DFT results

We ran HSE06 on r²SCAN geometries on an O atom (bonded to 2 In and 1 Zn; 3.36 Å from the defect) at an O vacancy (charge 0; the missing O was bonded to 1 In, 1 Ga and 2 Zn; nearest metals Zn at 1.8 Å, Ga at 1.9 Å, In at 2.0 Å, Zn at 2.5 Å and Zn at 3.7 Å) in amorphous InGaZnO4 quenched at 270 K/ps (remark: such values missed their lab check; a learned potential made the glass) and found that its ¹⁷O C_Q is 5.86 MHz.